DFT results

Task: estimate the WC result for ScInSe2 (Amm2) (on the lattice of PrInSe2).
Answer: calculated band gap 0.00 eV

Task: estimate the PBE0 result for hexagonal YLaO$_3$ (P-6m2, no. 187).
Answer: calculated band gap 3.91 eV

Q: What does r²SCAN give for hexagonal CuCaAs (P6$_3$/mmc, no. 194) (remark: doubtful: the gap is so narrow that the bands may be crossed or inverted)?
A: The calculated band gap is 0.11 eV.

Task: estimate the HSE06 result for CaTiPt2Ga (I-4m2).
Answer: calculated band gap 0.00 eV

Q: What does HISS give for orthorhombic ordered Ba$_{0.5}$Sr$_{0.5}$Zn$_2$InGa (Amm2, no. 38)?
A: The calculated band gap is 0.00 eV.

Q: What does HSE06 give for Mg3SSeTe (Cm, #8)?
A: The calculated band gap is 2.86 eV.

Task: estimate the HSE06 result for BaZn2Sb (P4mm).
Answer: calculated band gap 0.00 eV

Task: estimate the PBEsol result for rhombohedral ordered In$_{0.75}$Al$_{0.25}$P$_{0.75}$Sb$_{0.25}$ (R3m, no. 160).
Answer: calculated band gap 0.00 eV